Computed values

Formula & Symmetry & System & Method & Remark & Result \\
\hline
atomic H adsorbed on bare WC(0001), ending in W & - & adsorbate loading of 1.14 per nm² & r2SCAN+rVV10 & this method missed its lab check & ΔE$_{ads}$ (negative means binding) -3.53 eV; binding energy relative to ½ H$_{2}$ (negative = more stable than ½ H$_{2}$) -1.19 eV \\
tetragonal (P42/nmc) ZrO$_{2}$ co-doped with Al on 3.12% and Sc on 3.12% of the cation sites, with compensating vacancies on 1.56% of the O sites & - & 0 GPa, Zr$_{30}$AlScO$_{63}$ quasirandom supercell, single configuration & HSE06 on r2SCAN+rVV10 geometries & not checked against measurements & calculated energy band gap (counting any defect levels) 5.61 eV \\
the reaction MoCl4* + Al* → MoCl3* + AlCl* on Mo(111) & - & - & RPBE//rev-vdW-DF2 & only an estimate, as no saddle converged & ΔE‡ from the separately adsorbed reactants 0.63 eV \\
Si(100)-(2×1), with one H on each dimer atom & - & C atom (in C5H13AlO; bonded to 3 H and Al; one of 2 alike) of reacted AlMe2(OiPr) (inserted into a surface Si-Si bond), coverage 0.85 per nm² & HSE06 ΔSCF on r2SCAN+rVV10 geometries & its lab check passed, but had no case like this; other products may be lower & C 1s core ionization energy (relative to the vacuum level of the surface with no adsorbate, calibrated using one experimental peak) 287.91 eV \\
bare diamond(100), with symmetric dimers (2×1) & - & surface C atom (bonded to 4 C; 1.7 Å below the surface's top heavy atom; one of 8 alike) & r2SCAN on r2SCAN+rVV10 geometries & - & ground-state partial charge on C from Bader analysis 0.03 e; Bader charge of C with the core hole (hole charge included) -0.93 e \\
SiGe (F-43m) with B on 6.25% of the Ge sites (1.5×10²¹ cm⁻³) & - & ordered alloy, periodic array of neutral dopants, at the undoped r2SCAN lattice, no spin-orbit coupling & HSE06 on r2SCAN geometries & this method missed its lab check & calculated carrier-induced bandgap shift at matched hole density (undoped host, uniform neutralising background) 0.002 eV; conductivity effective mass of the undoped host with an equal hole concentration in jellium 0.348 m_e; unscreened intraband plasma energy ħω_p of the undoped host cell charged with an equal number of holes in jellium 2.41 eV \\
amorphous Al2O3 with 7.2 OH per nm² & - & MoO2Cl2 adsorbed on a full inhibitor layer of hexanethiol (bound by HexSH + OH* → C6H13S* + H2O; 4.5 per nm²), less one molecule per cell,, 1.11 nm² cell, gas at 10 Pa & transition-state theory on HSE06-D3(BJ)//r2SCAN+rVV10 & not checked against measurements; one patch of a glass that a learned potential made; the slab has a lower form; with estimated vibrations & log10(θ) at adsorption-desorption equilibrium for the intact molecule, 400 °C, reactions ignored -8.5 \\
gaseous PtF5 & - & name: platinum pentafluoride & binary-encounter-Bethe (BEB) theory on Hartree-Fock orbitals with an ωB97M-V threshold & not checked against measurements; its ionization threshold is unsure; Hartree-Fock's electronic state may differ from DFT's & total electron-impact ionization cross section at 200 eV 8.03 Å²; total electron-impact ionization cross section at 500 eV 5.48 Å²; total electron-impact ionization cross section at 1000 eV 3.54 Å² \\
Ba-substituted perovskite SrTiO$_{3}$ (1 Ba on Sr sites per 4 formula units) & - & (001) film at +3% biaxial strain, space group Pm, pseudocubic axes a ≤ b, single domain at 0 K and fixed strain & DFT-LDA & the same calculation in r2SCAN+rVV10 missed its lab check; for one orientation of the dopants; the cell is polar, so this may be a frozen ferroelectric's response; omits the quantum motion that keeps real SrTiO3 non-polar & static relative permittivity ε$_{r}$ (lowest principal value) 31.2; intermediate principal value of the static permittivity tensor 61.1; static relative permittivity ε$_{r}$ (maximum principal value) 63.0 \\
bixbyite In2O3 & Ia-3 & interstitial Cu & r2SCAN meta-GGA & the spin is unsure; a lower state may be missing & number of unpaired electrons (q = +3) 2; number of unpaired electrons (q = +2) 1; number of unpaired electrons (q = +1) 0.0; m$_{loc}$(Cu), q = +3, PAW-sphere projection 0.76 Bohr magnetons; m$_{loc}$(Cu), q = +2, PAW-sphere projection 0.56 Bohr magnetons \\
gas-phase EI fragmentation CF$_{3}$CH=CHF + e⁻ → [CF$_{3}$CHCH]⁺ + F + 2e⁻ & - & parent molecule: (E)-1,3,3,3-tetrafluoropropene & CCSD(T)//ωB97X-D3(BJ) & - & reaction threshold energy from thermochemistry at 0 K 14.60 eV \\
polar Pca2₁ phase of ZrO$_{2}$ with 6.25 cat.% Ce & - & (111) epitaxial film, -3% biaxial strain, alloy modeled by one Zr$_{30}$Ce$_{2}$O$_{64}$ SQS & r2SCAN+rVV10 & - & Z*(Ce), mean 5.59 e; Z*(Zr), mean 5.41 e; Z*(O), mean -2.71 e \\
amorphous Ga2O3 & - & 72 Ga atoms, defect-free, quenched sample 1 & r2SCAN meta-GGA & not checked against measurements; a learned potential made the glass & std dev of initial-state ΔBE(Ga 1s) over atomic sites 0.24 eV; lowest Ga 1s core-electron binding energy (CEBE) shift from the site average in the initial-state picture -0.54 eV; maximum initial-state Ga 1s CLS (site BE minus the atoms' mean BE) 0.67 eV \\
GaCu$_{2}$Ba & R$\bar{3}$m & relaxed using the r2SCAN functional & HSE06 + Boltzmann transport with a constant mean free path & not checked against measurements & orbital MR (B ⊥ I, Bλ = 100 T nm, three-axis average) 1.3 %; orbital MR (B ⊥ I, Bλ = 1000 T nm, three-axis average) 42 %; three-axis-averaged longitudinal orbital magnetoresistance at Bλ = 100 T·nm 0.45 %; three-axis-averaged longitudinal orbital magnetoresistance at Bλ = 1000 T·nm 13 % \\
β-Si3N4(0001) with 6.0 NH2 and 6.0 NH per nm² & - & etch step (*N)2(*NH)SnF + HF(g) → (*N)2SnF2···*NH2 (HF adding across the Sn-N back bond (to *NH); Sn in place of the reacting Si atom), 1.50 nm² cell & r2SCAN+rVV10 & the saddle may be that of another motion & ZPE correction to the activation energy from the adsorbed state 0.02 eV; zero-point energy difference, transition state minus isolated reactants 0.06 eV \\
Pd5 cluster on Co(0001) & - & unreacted on the surface & r2SCAN+rVV10 & this method missed its lab check; a larger cell may hold a lower, longer shape & energy of the heaped or upright form less the flat-lying form 1.23 eV \\
amorphous In-Ga-Zn oxide (In:Ga:Zn = 5:1:3) & - & Zn atom (with a share of the trapped electrons; neighbours O at 1.95, 1.98 and 2.11 Å; nearest metal Ga at 2.38 Å; 1.71 Å from the defect) at an O vacancy (charge 0; the missing O was bonded to 2 In, 1 Ga and 1 Zn; nearest metals Ga at 1.7 Å, Zn at 1.7 Å, In at 2.5 Å, In at 3.0 Å and Ga at 3.5 Å) & r2SCAN ΔSCF & not checked against measurements; a learned potential made the glass & Zn 2p core-level shift (CLS) from the mean Zn binding energy in the pristine film -0.15 eV \\
HfZrO4 & Cmmm & S on O's site, on the 4j site with 2 Hf + 1 Zr neighbours at a mean 2.10 Å & HSE06 hybrid DFT & - & d$_{min}$(S–O), q = +6 1.50 Å; off-center displacement of S (charge state +6) 1.83 Å; d$_{min}$(S–O), q = +4 1.58 Å; off-center displacement of S (charge state +4) 1.76 Å; d$_{min}$(S–Hf), q = 0 2.44 Å; off-center displacement of S (charge state 0) 0.64 Å \\
polar orthorhombic (Pca21) ZrO2 with La on 6.25% of the cation sites, Ce on 3.12% of the cation sites and compensating vacancies on 1.56% of the O sites & - & stress-free, one quasi-random Zr29La2CeO63 cell, uniform polarization reversal with the polar and spacer layers swapping roles & DFT-LDA & the same calculation in r2SCAN+rVV10 missed its lab check; real films switch at far lower fields & E$_{c}$ (intrinsic, max. path slope, forward) 6.6 MV/cm; intrinsic coercive field for backward switching, from the steepest slope of the energy path 4.1 MV/cm \\
a-InGaZnO$_{4}$ at a low density of 5.53 g/cm³ & - & O atom (bonded to 1 In and 3 Zn; 2.73 Å from the defect) at an O vacancy holding one H (charge +1; as H on metal; the missing O was bonded to 1 In, 1 Ga and 1 Zn; nearest metals Zn at 1.9 Å, In at 2.1 Å, Ga at 2.7 Å, Zn at 3.4 Å and Zn at 3.4 Å) & LAK on r2SCAN geometries & such values missed their lab check; a learned potential made the glass; includes a lasting rearrangement of the glass & oxygen-17 quadrupolar coupling C_Q -1.66 MHz \\
the reactant complex of the gas-phase reaction Ru(C2H5)Cp(CO) + Si(OH)3(Si(OH)3) → Ru(Si(OH)3)2(C2H5)Cp(CO) & - & singlet; second reactant: a molecular model of an oxygen vacancy, which is an Si-Si bond; surface modeled: silica & PBE0-D3(BJ)//ωB97X-D3(BJ) & not checked against measurements & enthalpy relative to the separated reactants at 298 K -46.0 kJ/mol \\
tetragonal (P42/nmc) Hf0.5Zr0.5O2 with La on 18.8% of the cation sites and compensating vacancies on 4.69% of the O sites & - & stress-free, one quasi-random Hf13Zr13La6O61 cell & HSE06 hybrid DFT & the same calculation in r2SCAN+rVV10 missed its lab check; the tetragonal cell is distorted, and is tetragonal only on average; nearer to cubic than to tetragonal & tr(ε^S)/3 (static, relative) 29.0; ε$_{min}$^S (static, smallest principal value) 24.5; intermediate principal value of the clamped static dielectric tensor 30.3; highest principal static k value at fixed strain 32.1 \\
fcc Rh & - & Mo$_{Rh}$ defect & DFT (PBEsol) & this method missed its lab check & V$_{rel}$ 1.5 Å^3; biaxial strain coefficient of the formation energy, (111) plane, tensile strain positive -41 meV/%; dE_f/dε (uniaxial stress ∥ [100], tensile ε > 0) -11 meV/% \\
the Σ11 (332)[1-10] symmetric tilt grain boundary in rock-salt ZrN & - & - & PBEsol + Landauer transport & the same calculation in r2SCAN missed its lab check on pure metals' clean boundaries; a lower structure may exist & area-specific resistance 1.37 fΩ m²; ⟨R⟩, average electron reflection probability 61.4 %; Landauer conductance per unit area 0.4490 ×10¹⁵ S/m² \\